{"compound": "ZnS", "space_group": "F4̄3m", "system": "intrinsic stacking fault (ISF) on (111), normal strain of −3% across the plane (negative = compressive), σ⊥ held at the resulting value and its work included", "method": "LDA on r2SCAN geometries", "remark": "not checked against measurements", "fault energy [mJ/m²]": 27.0}